Simulation summary

DFT-r2SCAN predicts that Ba6Ga7O16 in #220 has a ΔEf of -2.46 eV atom⁻¹.

r²SCAN+rVV10 gives CdSnAsP in #24 a ΔEf of -0.17 eV atom⁻¹.

r²SCAN+rVV10 gives Y2Zn15Ga2 in #166 a ΔEf of -0.28 eV atom⁻¹.

DFT-r2SCAN predicts that Sm2CuS in #63 has a ΔEf of -1.27 eV atom⁻¹.

DFT-r2SCAN gives LaIrIn5 in P4/mmm a ΔEf of -0.53 eV atom⁻¹.

r²SCAN+rVV10 gives La2Ni2Te in #187 a ΔEf of -0.85 eV atom⁻¹.

r²SCAN+U+rVV10 gives Pb5Hf5O14 in P1 a ΔEf of -2.73 eV atom⁻¹.

r²SCAN+U+rVV10 gives Sr2NiUO6 in P21/c a ΔEf of -3.01 eV atom⁻¹.

BEEF-vdW gives GdCuGa2 in #63 a ΔEf of -0.48 eV atom⁻¹.

r²SCAN+rVV10 predicts that Ho3GaTe2 in #71 has a ΔEf of -1.31 eV atom⁻¹.

DFT-r2SCAN predicts that Na2ZnO2 in #14 has a ΔEf of -1.52 eV atom⁻¹. As measured, Na2ZnO2 (phase not stated) has a formation enthalpy of -188 kcal/mol, or -1.63 eV/atom (298 K).

r²SCAN+rVV10 gives NiGaSn in #216 a ΔEf of -0.26 eV atom⁻¹.

DFT-r2SCAN gives YAl7N8 in #8 a ΔEf of -1.52 eV atom⁻¹.

DFT-r2SCAN predicts that Ti5VRh6 in #71 has a ΔEf of -0.78 eV atom⁻¹.

DFT-r2SCAN gives Ba2Nb15O32 in #148 a ΔEf of -2.89 eV atom⁻¹.

DFT-r2SCAN gives MoGaGe in P3212 a ΔEf of -0.14 eV atom⁻¹.

DFT-HSE06 gives Al8Sb7P in #216 a ΔEf of -0.31 eV atom⁻¹.

DFT-r2SCAN predicts that Mo2In in P-3m1 has a ΔEf of 0.22 eV atom⁻¹.

DFT-r2SCAN gives Tb16IrP15 in Im-3m a ΔEf of -1.78 eV atom⁻¹.

DFT-HSE06 gives Ag2CdSiSe2S2 in #7 a ΔEf of -0.52 eV atom⁻¹.

DFT-r2SCAN predicts that Cs2AgTaS4 in #70 has a ΔEf of -1.27 eV atom⁻¹.

r²SCAN+rVV10 predicts that Bi3ScSe6 in P21/m has a ΔEf of -0.74 eV atom⁻¹.

r²SCANh gives CrCd7Si8As4P12 in #1 a ΔEf of -0.27 eV atom⁻¹.

DFT-r2SCAN predicts that Sr6P3N in R-3c has a ΔEf of -1.13 eV atom⁻¹.

DFT-r2SCAN predicts that ZrGe in #63 (nonmagnetic calculation) has a ΔEf of -0.86 eV atom⁻¹.

r²SCAN+rVV10 gives Ta2NiS4 in P-3m1 a ΔEf of -1.05 eV atom⁻¹.

r²SCAN+rVV10 predicts that Tm2TeS2 in Pnma (no spin) has a ΔEf of -2.09 eV atom⁻¹.

r²SCAN+U gives CuFeO3 in #148 a ΔEf of -1.17 eV atom⁻¹.

r²SCAN+rVV10 gives Tl6SnBr8 in #148 a ΔEf of -0.90 eV atom⁻¹.

r²SCAN+rVV10 gives Rh3AsSe7 in #146 a ΔEf of -0.53 eV atom⁻¹.

DFT-r2SCAN predicts that Cu2InBTe4 in #82 has a ΔEf of -0.10 eV atom⁻¹.

DFT-r2SCAN gives orthorhombic LuFeO3 in #62 a ΔEf of -2.78 eV atom⁻¹.